With r2SCAN, we obtain for Zr₂Rh₂In (P4/mbm) a reflectance trough wavelength of 670 nm and a R at the reflectance dip of 49 %.
With r2SCAN, we obtain for NbIr6Zn5 (Cmmm) a reflectance trough wavelength of 670 nm and a R at the reflectance dip of 48 %.
Calculations on SrCa2AgN (P4/mmm) with r2SCAN+rVV10 yield a reflectance trough wavelength of 690 nm and a R at the reflectance dip of 15 %.
With r2SCAN, we obtain for Y3Ge2Se (Immm) a reflectance trough wavelength of 490 nm and a R at the reflectance dip of 30 %.
Calculations on DyPd₂In (Fm-3m) with r2SCAN yield a reflectance trough wavelength of 460 nm and a R at the reflectance dip of 20 %.
With r2SCAN, we obtain for ordered Hf₀.₅Zr₀.₅Ru (P4/mmm) a reflectance trough wavelength of 450 nm and a R at the reflectance dip of 47 %.
With r2SCAN, we obtain for SrHf₃N₄ (P6₃/mmc) a reflectance trough wavelength of 450 nm and a R at the reflectance dip of 9 %.
With r2SCAN, we obtain for Sr₃PtP₄ (Immm) a reflectance trough wavelength of 400 nm and a R at the reflectance dip of 30 %.